Calculated properties

HSE06 ΔSCF on r2SCAN+rVV10 geometries run on bare non-crystalline HfO2, Cl atom (in Cl3Hf; bonded to Hf, and to Hf of the surface) of reacted HfCl4 (split into Cl3Hf (on Hf and O) and Cl (on Hf)), adsorbed at a surface density of 0.84 × 10¹⁴ per cm² (remark: its lab check passed, but had no case like this; one small patch, and a learned potential made the glass; other products may be lower) finished: EB(Cl 2p3/2) (adsorbate-free surface E_vac = 0, calibrated to one experimental line) = 205.07 eV